At the r²SCAN level, YbNi [Pnma, orthorhombic] shows a magnitude of the spin contribution to the ytterbium magnetic moment in the presence of SOC of 0.17 μB.
According to r²SCAN, cubic perovskite NaMgF3 has a computed energy band gap of 7.07 eV.
According to r²SCAN, La2Rh4Ga3Sn [P-4m2, tetragonal] has an electron occupation of the 5d subshell per lanthanum atom of 1.9, a band center ε_5d − E_F of occupied La states of -2.67 eV, an electron occupation of the 4f subshell per lanthanum atom of 0.2, a band center ε_4f − E_F of occupied La states of -1.76 eV, an electron occupation of the 4d subshell per rhodium atom of 8.4 and a band center ε_4d − E_F of occupied Rh states of -2.43 eV.
At the r²SCAN+rVV10 level, NaLiTlBr3 [P21/m] shows a Li quadrupolar coupling magnitude of 0.035 MHz, a position of the highest-frequency peak in the lithium NQR spectrum of 0.018 MHz, an electric field gradient V_zz at Tl of 5.76 ×10²¹ V/m² and a Tl quadrupolar asymmetry parameter η_Q of 0.43.
At the r²SCAN+rVV10 level, CsNpTe2 [P63/mmc] shows a shortest Np–Te bond length of 3.18 angstrom and a shortest Cs–Te bond length of 3.79 angstrom.
According to r²SCAN with spin–orbit coupling, MgCr2HfS6 [R3, rhombohedral] has an orbital moment of Hf for c-axis magnetisation of -0.003 μB and an orbital moment per Hf atom (M ∥ a) of -0.003 μB.
According to r²SCAN+rVV10, KAlSb4 [Pnma, orthorhombic] has a ⟨V_Bader⟩(K) of 22.8 Å3, a ⟨V_Bader⟩(Al) of 10.2 Å3 and a ⟨V_Bader⟩(Sb) of 41.0 Å3.
At the r²SCAN+rVV10 shifted to the HSE06 gap level, C14H14CuIN2O2 [Pc, monoclinic] shows a computed absorption onset relative to the band gap of 0.02 eV, a photon energy hν at the 10 per micron onset of direct absorption of 1.77 eV, a direct contribution to the absorption coefficient at 589 nm of 9.3 per μm and a photovoltaic efficiency limit of a 0.5 μm film from direct optical transitions of 28.8 %.
According to r²SCAN, CaFe2Al3 [Cmcm, orthorhombic] has an intraband plasma frequency of 1.66 eV, a root mean square (RMS) electron velocity on the Fermi surface of 2.11 ×10⁵ m/s, a ρ_0λ product of 41.0 ×10⁻¹⁶ Ω m², a minimum unscreened plasma frequency of 1.35 eV, a ħω_p (max) of 2.14 eV and a ρ × λ (best axis) of 28.4 ×10⁻¹⁶ Ω m².
At the r²SCAN level, Ba7CaIr2O12 [R32, rhombohedral] shows an E_VBM − E_VBM(opposite spin) of 0.15 eV and an opposite-spin conduction band edge above the CBM of 1.87 eV.
At the r²SCAN level, CrMnRh2 [P4/mmm] shows an incompressibility of 172 GPa.
At the r²SCAN+rVV10 level, K2CaMgSb2 [P-4m2] shows an electron occupation of the 3p subshell per potassium atom of 6.0, a band center ε_3p − E_VBM of occupied K states of -14.24 eV, an electron occupation of the 5s subshell per antimony atom of 1.8, a band center ε_5s − E_VBM of occupied Sb states of -7.77 eV, an electron occupation of the 5p subshell per antimony atom of 4.8 and a band center ε_5p − E_VBM of occupied Sb states of -0.78 eV.
At the r²SCAN+rVV10 level, NaPuBr6 [R-3, rhombohedral] shows a volume of 32.1 Å3/atom.
At the r²SCAN+rVV10 level, NaLiAg2I4 [I-4] shows an energy above hull (E_hull) of 50 meV/atom, a cohesive energy per atom of 2.66 eV atom⁻¹, a mass per unit volume of 4.37 g cm⁻³ and a SOC-corrected formation energy of -0.779 eV atom⁻¹.
At the r²SCAN level, Rb2Li2ZrO4 [C2/m, monoclinic] shows a band gap E_g neglecting spin-orbit coupling (r2SCAN) of 4.09 eV.
According to r²SCAN+U shifted to the HSE06 gap, Li4GeV2SiO10 [P-4m2] has a photon energy hν at the 1 per micron onset of direct absorption of 4.03 eV, a computed absorption onset relative to the band gap of 0.20 eV, a photon energy hν at the 10 per micron onset of direct absorption of 6.43 eV, a direct contribution to the absorption coefficient at 589 nm of 0.00 per μm and a photovoltaic efficiency limit of a 0.5 μm film from direct optical transitions of 0.0 %.
According to r²SCAN, La2Pd2In3 [C2/m] has an electron occupation of the 5d subshell per lanthanum atom of 2.1, a band center ε_5d − E_F of occupied La states of -2.08 eV, an electron occupation of the 4f subshell per lanthanum atom of 0.2, a band center ε_4f − E_F of occupied La states of -1.73 eV, an electron occupation of the 4d subshell per palladium atom of 9.3 and a band center ε_4d − E_F of occupied Pd states of -3.31 eV.
At the r²SCAN level, InTiS2 [C2/m, monoclinic] shows an optical absorption per unit volume of a small spherical particle in water between 400 and 700 nm of 21 μm²/μm³ and an optical absorption per unit volume of a small spherical particle in water between 700 and 1350 nm of 6.9 μm²/μm³.
At the r²SCAN level, VAg3Au12 [P4/mmm] shows a volume of 17.3 Å3/atom.
According to r²SCAN, MoCr3N [Pm-3m, cubic] has an optical reflectivity R at 450 nm of 56 %, an optical reflectivity R at 550 nm of 58 %, an optical reflectivity R at 633 nm of 62 % and an optical reflectivity R at 650 nm of 62 %.
According to r²SCAN+U, Fe3Al5O12 [C2/m, monoclinic] has an elastic tensor component C11 of 339 GPa, an elastic tensor component C12 of 136 GPa, an elastic tensor component C13 of 116 GPa, an elastic tensor component C22 of 363 GPa, an elastic tensor component C23 of 112 GPa and an elastic tensor component C33 of 335 GPa.
At the r²SCAN level, MnRhPdGe [I-4m2, tetragonal] shows an electron occupation of the 3d subshell per manganese atom of 5.5, a band center ε_3d − E_F of occupied Mn states of -3.39 eV, an electron occupation of the 4d subshell per rhodium atom of 8.5, a band center ε_4d − E_F of occupied Rh states of -2.90 eV, an electron occupation of the 4d subshell per palladium atom of 9.3 and a band center ε_4d − E_F of occupied Pd states of -3.99 eV.
At the r²SCAN shifted to the HSE06 gap level, RbAg2F5 [C2/c, monoclinic] shows a n(0) of 1.96, a high-frequency dielectric constant ε_∞ of 3.82, an index of refraction at 589 nm of 2.35, a Δn(λ → ∞) of 0.540, a Δn at 589 nm of 0.930 and a photon energy hν at the 1 per micron onset of direct absorption of 2.54 eV.
According to r²SCAN+rVV10, Ni3P2Se8 [P-3m1, trigonal] has a magnetic moment per atom of 0.00 μ_B/atom.
At the r²SCAN level, ScIrZn2 [I4/mmm, tetragonal] shows an electron occupation of the 3d subshell per scandium atom of 2.2, a band center ε_3d − E_F of occupied Sc states of -3.00 eV, an electron occupation of the 5d subshell per iridium atom of 8.3, a band center ε_5d − E_F of occupied Ir states of -2.93 eV, an electron occupation of the 3d subshell per zinc atom of 9.9 and a band center ε_3d − E_F of occupied Zn states of -7.78 eV.
According to r²SCAN, La5FeAu2 [Pbam, orthorhombic] has a largest sphere-integrated spin magnetic moment of 0.85 μB and an energy change from the most favourable altermagnetic order to the most favourable competing order of -12 meV per magnetic atom.
At the r²SCAN+U level, LaYCr2O8 [I-4m2, tetragonal] shows an electron occupation of the 5d subshell per lanthanum atom of 1.1, a band center ε_5d − E_VBM of occupied La states of -4.61 eV, an electron occupation of the 4f subshell per lanthanum atom of 0.2, a band center ε_4f − E_VBM of occupied La states of -3.67 eV, an electron occupation of the 4d subshell per yttrium atom of 1.1 and a band center ε_4d − E_VBM of occupied Y states of -4.65 eV.
At the r²SCAN level, La3Pd2Au3 [Cmcm, orthorhombic] shows a bare Drude plasma energy of 2.80 eV, a lowest principal unscreened plasma frequency of 1.96 eV, a lowest plasmon energy of 11.29 eV, a localized surface plasmon resonance quality factor −ε_1/ε_2 at 633 nm of 0.23, a solar absorptivity of the opaque material of 44 % and a visible transmittance T_vis at a film thickness of 10 nm of 36 %.
At the r²SCAN level, AgP2O6 [Cmcm, orthorhombic] shows a Néel point of 110 K, a mean-field ordering temperature of 254 K, a Weiss temperature θ_W of -254 K, a spin-wave bandwidth of 148 meV and a largest spin-wave velocity of 110 km/s.
According to r²SCAN+rVV10, PtGeO4 [C2/m, monoclinic] has a volume of 11.2 Å3/atom.
According to r²SCAN, YAuP2 [P4/nmm] has an optical absorption per unit volume of a small spherical particle in water between 400 and 700 nm of 17 μm²/μm³ and an optical absorption per unit volume of a small spherical particle in water between 700 and 1350 nm of 6.2 μm²/μm³.
According to r²SCAN, BaLaRh2N2 [P-4m2] has a reflectance dip wavelength of 610 nm and a R_min at the reflectivity dip of 38 %.